A surface Si atom (bonded to 3 Si, and to P of the adsorbate; 0.5 Å below the adsorbate-free surface's top heavy atom) beside intact adsorbed PCl3 on unpassivated silicon (100) in the p(2×2) tilted-dimer structure (coverage 0.85 per nm²) was studied in PBEsol ΔSCF on r2SCAN+rVV10 geometries (remark: its lab check passed, but had no case like this; at best metastable, as a reacted form is lower), where its binding energy Eb of the silicon 2p3/2 level with respect to the vacuum level of the surface without adsorbates (calibrated to one measured line) equals 104.90 eV and its ΔBE(Si 2p3/2) vs. the substrate peak equals 0.56 eV.